{"formula": "W on Ga's site with added H near the interface of amorphous Al2O3 on β-Ga2O3(-201)", "case": "0.3 Å from interface 1 on the β-Ga2O3 side", "xc": "hybrid DFT (HSE06)", "remark": "one site in one model; the passivant doesn't stay bonded at the defect; not checked against measurements", "binding energy (positive if bound) relative to interstitial H 4.3 Å into the β-Ga2O3 (Fermi level at the VBM of β-Ga2O3) [eV]": -0.06, "binding energy (positive if bound) relative to interstitial H 4.3 Å into the β-Ga2O3 (Fermi level at mid-gap of β-Ga2O3) [eV]": -0.06}